First-principles data

When B₃AsSe₆ in P31m is calculated with r2SCAN with independent particles and HSE06's gap, at long wavelengths, the static birefringence Δn (IPA) is 0.369 and the independent-particle refractive index in the long-wavelength limit is 2.73.

We ran r2SCAN+rVV10 on Ba₂Bi₂Sb in Imm2 and found that its theoretical density is 7.20 g/cm^3, its E_compound − E_competing phases is 1 meV per atom, its cohesive energy of the solid is 3.46 eV atom⁻¹ and its density of states at the Fermi level is 0.43 per eV per atom.

We ran r²SCAN on K₄BaV₂S₈ in Ibam and found that its clamped-ion dielectric permittivity ε(∞) is 4.46.

We ran r²SCAN on TiReSi₄ in Cmmm and found that its highest zone-centre vibrational wavenumber excluding the longitudinal-optical (LO) shift is 411 cm-1, its lowest optical phonon frequency is 187 cm-1 and its phonon ω_rms is 291 cm-1.

When Li₂SO₄·H₂O in P2₁ is calculated with HSE, the computed smallest direct gap is 7.85 eV.

When ordered CaMg₀.₅Cd₀.₅ in P4/mmm (compare: mixture) is calculated with GGA-PBE, the volume per atom (PBE) is 29.67 A^3/atom and the ΔEf (PBE) is -0.222 eV atom⁻¹.

We ran r2SCAN with independent particles and HSE06's gap, where absorption reaches 1 per μm on ordered Cs₀.₅Rb₀.₅Br₃ in R3̄m (remark: by direct transitions alone, 0.22 eV above the indirect gap) and found that its threshold energy hν for an absorption coefficient of 1 per micron is 3.33 eV.

We ran Boltzmann equation in r2SCAN on Pb2Sm2O7 in Fd-3m (temperature: 300) and found that its r²SCAN-calculated mean κph at 300 K is 5.69 W/mK, its lowest directional κL at 300 K (r2SCAN, phonon BTE) is 5.69 W/mK, its r2SCAN Boltzmann-transport lattice thermal conductivity anisotropy (highest/lowest direction) at 300 K is 1.00, its r2SCAN average phonon linewidth-to-frequency ratio at 300 K is 3.9 % and its fractional contribution of intermode tunnelling to κph at T = 300 K from the phonon Boltzmann equation in r2SCAN is 9 %.

When CaMgTe₂ in Pmc2₁ is calculated with r2SCAN+rVV10, the theoretical density is 3.76 g/cm^3, the E_compound − E_competing phases is 153 meV per atom and the cohesive energy of the solid is 3.58 eV atom⁻¹.

When GeTeS in I212121 is calculated with r²SCAN, the clamped-ion dielectric permittivity ε(∞) is 7.73.

We ran r2SCAN, from the elastic constants on MgPdSn in F4̄3m and found that its longitudinal sound velocity vl (polycrystalline average) is 4.37 km s⁻¹, its shear-wave speed in the polycrystal is 2.12 km s⁻¹ and its Debye temperature θD calculated from elastic constants is 258 K.

We ran LAK on RbNa₂Bi in Pmmn and found that its computed Eg,dir − Eg (LAK) is 0.00 eV.

When β-Tl₂TeO₃ is calculated with r2SCAN+rVV10, the computed smallest direct gap is 2.58 eV.

When NbI₂Cl₃ in P1̄ is calculated with HSE, the computed bandgap energy is 2.00 eV.

We ran HSE on GaTeCl in P63mc and found that its computed smallest direct gap is 2.79 eV.

When Mg₃SbN in Pm3̄m (gap: HSE06, wavelength: 589, thickness: 500) is calculated with PBE with spin-orbit coupling, by independent particles and with the shift to HSE06's gap, the ε∞ (IPA+SOC) is 11.52.

When Bi2IBr in C2/m is calculated with r2SCAN+rVV10, the electron effective mass m* is 0.21 m_0.

We ran r2SCAN+rVV10 on HgGa2Se2 in P-6m2 and found that its atomic volume is 26.3 A^3/atom.

We ran r2SCAN+rVV10 on CsZnP in P6̄m2 and found that its E_form is -0.55 eV atom⁻¹.

When Na₂TlAlS₄ in I4̄ is calculated with HSE, the computed bandgap energy is 3.05 eV.

When Cd₆As in P4/mmm is calculated with r2SCAN+rVV10, the atomic volume is 22.2 A^3/atom.

When Tl₃VO₄ in Imm2 is calculated with r²SCAN, the E_form is -1.68 eV atom⁻¹.

When BaGe₂S₅ in Fd3̄m is calculated with r2SCAN+rVV10 with independent particles and HSE06's gap, at long wavelengths, the static birefringence Δn (IPA) is 0.000.

When KNa₂PO₄ in Pmn2₁ is calculated with HSE, the computed smallest direct gap is 6.16 eV.